Simulation summary

compound	symmetry	system	functional	remark	result
Si<sub>0.5</sub>Ge<sub>0.5</sub>(100)(2×1) at 1 ML H coverage (one H on each dimer atom)	-	reaction Ge-H* + SiHCl3 → Ge-SiHCl2* + HCl, at a gas pressure of 10 Pa, in a 1.22 nm² simulation cell	transition-state theory on optB88-vdW//r²SCAN+rVV10	r2SCAN+rVV10 missed its lab check on sticking probabilities; an upper limit; one random arrangement of the alloy; other bonds change too; with estimated vibrations	log10 of the surface reaction rate constant relative to the adsorbed state, k in s⁻¹, T = 250 °C -2.7
CaZnPb	P6<sub>3</sub>/mmc, No. 194	crystal structure from r2SCAN	r²SCAN+SOC	-	mean Fermi velocity v<sub>F</sub> 6.07 ×10⁵ m/s
single gas-phase pair of neutral B and Y atoms	-	lowest-lying state found, measured from the free-atom dissociation limit	scalar-relativistic PBE0	not checked against measurements	E<sub>int</sub> at R = 0.4 Å 838.3 eV; E<sub>int</sub> at R = 0.45 Å 607.8 eV; E<sub>int</sub> at R = 0.5 Å 451.2 eV; E<sub>int</sub> at R = 0.6 Å 264.6 eV; E<sub>int</sub> at R = 0.7 Å 162.9 eV; E<sub>int</sub> at R = 0.8 Å 100.9 eV
SnO<sub>2</sub> (P42/mnm) doped on the Sn site at an atomic ratio Sb/(Sb + Sn) = 3.12% (8.6×10²⁰ cm⁻³)	-	periodic dopants in the neutral charge state, lattice vectors of the r2SCAN-relaxed undoped host, spin-orbit effects omitted	HSE06 on r²SCAN geometries	this method missed its lab check	Fermi level position above the VBM 3.779 eV; energy upshift ΔE of the fundamental absorption edge 1.118 eV; electron conductivity effective mass 0.355 m₀; plasma energy E<sub>p</sub> without background dielectric screening 1.83 eV
CH<sub>2</sub>CHCCH adsorbate on the Al/Rh-terminated RhAl(110) facet	-	-	detailed balance with unit sticking on RPBE//rev-vdW-DF2	the same calculation in rev-vdW-DF2 missed its lab check on binding energies	log10 of the thermal desorption rate constant k<sub>des</sub> in s⁻¹ at 200 °C 6.8; log10 of the thermal desorption rate constant k<sub>des</sub> in s⁻¹ at 300 °C 8.9; log10 of the thermal desorption rate constant k<sub>des</sub> in s⁻¹ at 400 °C 10.4
low quartz (SiO<sub>2</sub>)	-	sulfur-vacancy pair (S<sub>O</sub>–Vac<sub>O</sub>), total magnetization (μB): 1 for q = -1, 0 for q = -2, metastable minimum for q = -1	DD-r²SCAN	the same atoms are lower as another defect; it has rearranged away from the named sites; such values missed their lab check	vertical defect-to-conduction-band transition energy, initial charge -2 4.96 eV; vertical emission energy for recombination of a valence band hole with the defect in charge state -2 5.62 eV
amorphous In-Ga-Zn-O (In:Ga:Zn = 5:1:3)	-	O atom (bonded to 2 In, 1 Ga and 1 Zn at 2.02 to 2.40 Å), defect-free quenched configuration #4	r²SCAN with semicore states	such values missed their lab check; a learned potential made the glass	¹⁷O quadrupolar coupling constant C_Q 4.67 MHz
bare Si(100)-p(2×2) surface with asymmetric dimers	-	one impact of a neutral 5 eV H atom, incident along the normal, on a line that passes 1.79 Å from Si at the top and 0.84 Å from Si 1.4 Å below the top, slab at 0 K, at the moment of the greatest force on the projectile	r²SCAN molecular dynamics	one trajectory, not a mean	force F exerted on the projectile 25.9 eV/Å; projectile–nearest Si distance 1.02 Å
InGaZnO<sub>4</sub> in a low-density amorphous state at 4.75 g/cm³	-	Zn atom (bonded to 4 O at 1.92 to 2.10 Å), defect-free quenched configuration #3	LAK on r²SCAN geometries	such values missed their lab check; a learned potential made the glass	C_Q(⁶⁷Zn) 22.2 MHz
ZnSe	-	substitutional tungsten on the zinc site (W<sub>Zn</sub>), under the most favourable growth conditions for the dopant, Δμ_W = 0 eV and Δμ_Zn = -0.79 eV relative to the elemental phases	r²SCAN with HSE06 band edges	an unsure finite-size correction; not checked against measurements	E<sub>form</sub> at the VBM (q = +4) 1.52 eV; E<sub>form</sub> at the VBM (q = +3) 1.11 eV
4H-SiC	-	nitrogen-vacancy pair (N<sub>C</sub>–Vac<sub>Si</sub>), 4H polytype, charge 0, spin 3/2, on the hexagonal site of C and the quasi-cubic site of Si, about Cs symmetry, nucleus: Si with 4 C at 1.85 to 1.89 Å, 1.85 Å from the atom with the most spin, mean of 4 alike	PBEsol on HSE06 geometries	a state with opposed spins is lower; not HSE06's ground state; the isotropic part lacks core polarization	isotropic hyperfine interaction with the ²⁹Si nucleus 8.09 MHz; ²⁹Si anisotropic hyperfine parameter b (with A∥ = a + 2b) 0.15 MHz
dissociative electron capture by gaseous TiI3 to give TiI2⁻ and atomic iodine	-	-	CCSD(T)//ωB97X-D3(BJ)	not checked against measurements; some of this molecule's thresholds have a large triples correction; a ground state's spin is unsure	thermodynamic energy threshold E<sub>thr</sub> at 0 K 1.41 eV
Ir(111) slab, initially bare, with S surface coverage of 3.9 atoms per square nanometre	-	in-plane supercell area: 0.76 nm2	r²SCAN+rVV10	-	initial mean Bader charge of surface Ir later bonded to 1 added S -0.07 e; Q<sub>Bader</sub> (mean, after modification) of surface Ir bonded to 1 added S 0.06 e; average initial length of the Ir–Ir back bonds left unbroken by the modification, for surface Ir atoms that bond to 1 added S 2.699 Å; average backbond length to Ir after the modification for surface Ir bound to 1 of the added S (intact backbonds only) 2.716 Å
AlN	-	substitutional molybdenum on the aluminum site (Mo<sub>Al</sub>), ground-state structure at each charge state q	HSE06	not checked against measurements	relaxation volume for q = -1, E<sub>F</sub> at the VBM 9.2 Å3; relaxation volume (charge state -1, electron reservoir at the CBM) 2.2 Å3; formation energy shift per percent of tensile biaxial (001) strain, q = -1, at E<sub>F</sub> = E<sub>V</sub> -335 meV/%; strain sensitivity of the defect formation energy under [100] uniaxial tensile stress, signed minimum over orientations (q = -1, Fermi level at VBM) -131 meV/%; maximum strain derivative of the defect formation energy over orientations, uniaxial tension along [100], charge state -1, Fermi level at the VBM -113 meV/%
OH-covered monoclinic HfO<sub>2</sub>(-111) (2.3 terminal OH nm⁻², 2.3 bridging OH nm⁻²)	-	band of the antisymmetric Hf-O stretch of OH bonded to two Hf (mixed with the skeletal bend at Hf bonded to seven O; one mode per cell) at the reacting site after the step O-H* + HfI4 → O-HfI3* + HI, slab model with a cell area of 1.3 nm²	rev-vdW-DF2	the product may have lower forms	d<sub>avg</sub> of the bonds involved in the stretching mode 2.115 Å
CuAu-ordered GaAlAs<sub>2</sub>	-	substitutional silicon on the aluminum site (Si<sub>Al</sub>), ordered compound, μ<sub>i</sub> set to the pure elements	r²SCAN with HSE06 band edges	not checked against measurements	E<sub>form</sub> (E<sub>F</sub> at midgap) 1.34 eV; energetically most favorable charge state, Fermi level halfway between VBM and CBM 1 e
bare Ru(0001) slab	-	surface Ru atom (bonded to H and 9 Ru; level with the adsorbate-free surface's top heavy atom; one of 2 alike) beside the adsorbed product of the step BH3 → BH2* + H*, coverage 0.99 × 10¹⁴ cm⁻²	r²SCAN ΔSCF on r²SCAN+rVV10 geometries	its lab check passed, but had no case like this; the product may have lower forms	Ru 3d5/2 XPS peak position on a Fermi-referenced binding-energy scale calibrated with one measured line 279.70 eV; Ru 3d5/2 core-level shift with respect to the substrate line -0.29 eV; initial-state contribution to the Ru 3d5/2 core-level shift relative to the substrate peak -0.23 eV; final-state relaxation term in BE(Ru 3d5/2) − BE(substrate Ru 3d5/2) -0.06 eV
beta-Si<sub>3</sub>N<sub>4</sub>	-	platinum interstitial defect (Pt<sub>i</sub>)	r2SCAN	-	Bader charge on Pt for defect charge state q = +1 0.26 e; Bader charge on Pt for defect charge state q = 0 -0.19 e; Bader charge on Pt for defect charge state q = -2 -1.34 e
amorphous In-Ga-Zn oxide (In:Ga:Zn = 3:1:2)	-	O atom (bonded to 4 In; 3.34 Å from the defect) at an O vacancy holding one H (charge -1; as H on metal; the missing O was bonded to 3 In and 1 Zn; nearest metals Zn at 1.7 Å, In at 2.1 Å, In at 2.4 Å, In at 2.5 Å and In at 3.5 Å)	r2SCAN	such values missed their lab check; a learned potential made the glass; it may ionize in a larger cell; metals trap two of the electrons, and in HSE06 such forms are almost never as stable as charge +1	¹⁷O quadrupolar coupling constant C_Q -1.71 MHz; EFG asymmetry parameter η 0.39
amorphous Ga2O3	-	Ga atom (bonded to 4 O; 3.01 Å from the defect) at an O vacancy holding one H (charge +1; as H on metal; the missing O was bonded to 3 Ga; nearest metals Ga at 1.7 Å, Ga at 1.8 Å, Ga at 2.4 Å, Ga at 3.0 Å and Ga at 3.1 Å)	LAK on r²SCAN geometries	such values missed their lab check; a learned potential made the glass; includes a lasting rearrangement of the glass	⁷¹Ga quadrupole coupling C_Q (eQV_zz/h) -8.4 MHz
atomic H adsorbed on N-terminated ε-TaN(10-11)	-	-	rev-vdW-DF2	this method missed its lab check	E<sub>form</sub> (ref. H<sub>2</sub>(g)) -0.96 eV
the reaction CH3CH2CH2* → CH3CH2CH* + H* on Mo(110)	-	-	RPBE//rev-vdW-DF2	not checked against measurements	ΔE of reaction with adsorbates at infinite separation -0.28 eV
additional potassium atom in the amorphous ZrSiO<sub>4</sub> matrix	-	E<sub>F</sub> = E<sub>CBM</sub> − E<sub>g</sub>/2	r2SCAN	not checked against measurements; a learned potential made the glass	ground-state charge state 1 e
hydroxylated monoclinic ZrO2(-111), with 4.5 bridging OH per nm²	-	reaction O-H* + Ru(tmm)(CO)3 → O-Ru(CO)3(tmm·H)* (Ru(tmm)(CO)3 = tricarbonyl(trimethylenemethane)ruthenium) at a full inhibitor layer of butanal (bound by butanal + H* → C4H9O*; 3.0 per nm²), 1.33 nm² cell	HSE06-D3(BJ)//r²SCAN+rVV10	not checked against measurements; from a constrained structure, not a true saddle; the true top may be higher	transition-state energy relative to the separated reactants 1.06 eV; activation barrier relative to the adsorbed state 1.68 eV; inhibitor-induced shift in transition-state energy (inhibited minus uninhibited surface, each at its best site) 0.87 eV
wurtzite GaN with 8.33% Y on the cation sublattice	-	(0001) film, +1% biaxial strain, Ga<sub>44</sub>Y<sub>4</sub>N<sub>48</sub> SQS cell, homogeneous polarization switching via the h-BN-like structure	PBEsol	the same calculation in r2SCAN+rVV10 missed its lab check; real films switch at far lower fields	intrinsic E<sub>c</sub> from the steepest slope of the path (forward) 35.7 MV/cm; intrinsic coercive field from max. dE/dP along the path, backward switching 35.7 MV/cm
GaN	-	substitutional chromium on the gallium site (Cr<sub>Ga</sub>), ground-state structure at each charge state q	r2SCAN	not checked against measurements	lowest eigenvalue of the elastic dipole tensor in charge state 0 (positive for lattice expansion) -1.1 eV; intermediate eigenvalue of the elastic dipole tensor in charge state 0 (positive for lattice expansion) 0.4 eV; elastic dipole tensor, max. principal value (q = 0, > 0 for expansion) 5.2 eV
the gas-phase ion-pair formation e⁻ + TeO(OH) → TeO⁺ + OH⁻ + e⁻	-	-	CCSD(T)//ωB97X-D3(BJ)	not checked against measurements	thermodynamic energy threshold E<sub>thr</sub> at 0 K 10.15 eV
aqueous conversion of [Fe(C4H4O5)(H2O)4]⁺ (octahedral, sextet, ligand bound by 1 alcohol O and 1 carboxyl O, protonated at carboxyl O) to [Fe(C4H4O5)(H2O)3]⁺ (octahedral, sextet, ligand bound by 1 alcohol O and 2 carboxyl O, protonated at carboxyl O)	-	balanced by liquid water; ligand, in any protonation state: L-malate	LC-ωPBE-D3(BJ)/SMD//B3LYP-D4 with no outer waters	not checked against measurements	standard Gibbs free energy change at 25 °C 8.3 kJ/mol
nitrogen replacing a dangling-bond silicon atom back-bonded to three silicon atoms close to the Si(001)–HfO<sub>2</sub> interface	-	0.7 Å from the bottom HfO<sub>2</sub>/Si(001) interface (interface 2), on the Si side	HISS	one site in one model; one charge is only metastable; its depth differs with its charge; the same calculation in HSE06 missed its lab check	0/-1 trap level above the silicon valence band edge 1.97 eV; 0/-2 trap level above the silicon valence band edge 1.58 eV
W(110) (clean surface)	-	reaction OctSH → C8H17S* + H* (OctSH = 1-octanethiol), at a gas pressure of 10 Pa, in a 1.48 nm² simulation cell	transition-state theory on optB88-vdW//r²SCAN+rVV10	r2SCAN+rVV10 missed its lab check on sticking probabilities; crowded by its periodic images; with estimated vibrations	common logarithm of the net per-site reaction rate in s⁻¹ at 150 °C, competition from other reactions ignored 4.3; common logarithm of the net per-site reaction rate in s⁻¹ at 250 °C, competition from other reactions ignored 4.3; common logarithm of the net per-site reaction rate in s⁻¹ at 350 °C, competition from other reactions ignored 4.2; common logarithm of the net per-site reaction rate in s⁻¹ at 450 °C, competition from other reactions ignored 4.2
polar orthorhombic (Pca21) ZrO2 with La on 12.5% of the cation sites and F on 6.25% of the anion sites	-	stress-free, one quasi-random Zr28La4O60F4 cell	r²SCAN+rVV10	-	effective coordination number around F 2.7; d<sub>mean</sub>(F), bond length 2.245 Å
adsorbed CCHCHCC on NiAl(110) (mixed Al/Ni termination, O precoverage 8.5 nm⁻²)	-	periodic surface cell of 0.94 square nanometres	optB88-vdW//rev-vdW-DF2	the same calculation in rev-vdW-DF2 missed its lab check on clean surfaces; the layer rearranges into a higher form than its reference, and a lower one may exist	formation energy w.r.t. CH<sub>4</sub>(g) + H<sub>2</sub>(g) 8.21 eV; change in adsorption energy relative to the clean surface (positive = weaker binding) 0.87 eV